Compound; System; Theory; Remark; ΔE_ads for the molecularly adsorbed state (negative = stable) [eV]
amorphous SiO2 with 4.1×10¹⁴ OH/cm²; "(cyclopentadienyl)tris(dimethylamido)hafnium adsorbed on a full inhibitor layer of CF3COOH (bound by CF3COOH + OH* → C2O2F3* + H2O; 3.4 per nm²), less one molecule per cell,, 1.45 nm² supercell"; HSE06-D3(BJ)//r2SCAN+rVV10; "not checked against measurements; one patch of a glass that a learned potential made; the slab has a lower form"; -0.77
bare Ru(0001) slab; "TiBr4 adsorbed on a full inhibitor layer of (dimethylamino)trimethylsilane (bound by SiMe3(NMe2) → SiC5H14N* + ½ H2; 1.9 per nm²), 1.57 nm² supercell"; optB88-vdW//r2SCAN+rVV10; "not checked against measurements; it binds more strongly between the inhibitors; the adsorbed precursor is ionized, so this holds only at about one per cell"; -0.88
clean TiN (100) facet; "H2 adsorbed on a full inhibitor layer of 1,3-dimethylimidazol-2-ylidene (bound by IMe → C5H7N2* + ½ H2; 3.4 per nm²), 1.78 nm² supercell"; rev-vdW-DF2//r2SCAN+rVV10; r2SCAN+rVV10 missed its lab check on layers' densities and losses; -0.08
amorphous HfO2 with 6.7×10¹⁴ OH/cm²; "MoO2Cl2 adsorbed on a full inhibitor layer of ethanol (bound by EtOH + OH* → C2H5O* + H2O; 5.9 per nm²), less one molecule per cell,, 1.19 nm² supercell"; r2SCAN+rVV10; "not checked against measurements; one patch of a glass that a learned potential made"; -1.23
bare Cu(111); "RuO4 adsorbed on a full inhibitor layer of butyl(dimethylamino)dimethylsilane (bound by SiMe2(nBu)(NMe2) → SiC8H20N* + ½ H2; 1.3 per nm²), less one molecule per cell,, 1.48 nm² cell"; r2SCAN+rVV10; "not checked against measurements; a better pose may have been missed"; -3.87
Si-H/NH-terminated β-Si3N4(0001) (6.0 and 6.0 nm⁻², respectively); MoF6 adsorbed, 1.50 nm² supercell; HSE06-D3(BJ)//r2SCAN+rVV10; "not checked against measurements; includes a rearrangement of the surface; the adsorbed molecule has a nearly broken bond"; -2.64
bare Mo(110) slab; "MoCl5 adsorbed on a full inhibitor layer of (dimethylamino)dimethyl(octyl)silane (bound by SiMe2(nOct)(NMe2) → SiC12H28N* + ½ H2; 2.6 per nm²), 1.54 nm² supercell"; optB88-vdW//r2SCAN+rVV10; "not checked against measurements; the adsorbed precursor is ionized, so this holds only at about one per cell"; -2.34
AlN(0001), with NH2 on three in four of the top Al atoms and NH3 on the rest, carrying the product of Ru(dmbd)(CO)3 → Ru(dmbd)(CO)2* + CO; H2 adsorbed, 1.00 nm² supercell; ωB97M-V//r2SCAN+rVV10; "not checked against measurements; the polar slab has an unscreened field; the precursor's own reaction is doubtful"; -0.09
bare W(110) slab; "tetraisopropoxohafnium adsorbed on a full inhibitor layer of butanethiol (bound by BuSH → C4H9S* + ½ H2; 6.1 per nm²), 1.48 nm² supercell"; optB88-vdW//r2SCAN+rVV10; not checked against measurements; -1.01
bare Pt(111); "MoO2Cl2 adsorbed on a full inhibitor layer of pyridine (bound by pyridine → C5H4N* + ½ H2; 4.2 per nm²), less one molecule per cell,, 1.67 nm² cell"; rev-vdW-DF2//r2SCAN+rVV10; not checked against measurements; -1.20
Si(100)-(2×1), with one H on each dimer atom, carrying the product of Si-H* + MoCp2H2 → Si-MoH2(C5H5)* + CpH; H2 adsorbed, 1.18 nm² supercell; optB88-vdW//r2SCAN+rVV10; "not checked against measurements; the precursor's own reaction is doubtful"; -0.07
pristine C54-TiSi2(001); "H2O adsorbed on a full inhibitor layer of butylphosphonic acid (bound by BuPO3H2 → PC4H10O3* + H*; 3.8 per nm²), 1.57 nm² supercell"; rev-vdW-DF2//r2SCAN+rVV10; "r2SCAN+rVV10 missed its lab check on layers' densities and losses; includes a rearrangement of the surface; the slab has a lower form"; -0.71
amorphous Al2O3 with 7.2 OH per nm²; "MoCl5 adsorbed on a full inhibitor layer of 1,2-ethanedithiol (bound by ethanedithiol + OH* → C2H5S2* + H2O; 2.7 per nm²), 1.11 nm² cell"; optB88-vdW//r2SCAN+rVV10; "not checked against measurements; one patch of a glass that a learned potential made; the reference layer relaxed to a lower form; the slab has a lower form"; -1.46
hydroxylated ZrO2(-111) in the monoclinic phase, with 4.5 bridging OH/nm²; "tetrakis(dimethylamido)zirconium adsorbed on a full inhibitor layer of aniline (bound by aniline + OH* → C6H6N* + H2O; 2.3 per nm²), 1.33 nm² supercell"; HSE06-D3(BJ)//r2SCAN+rVV10; not checked against measurements; -1.13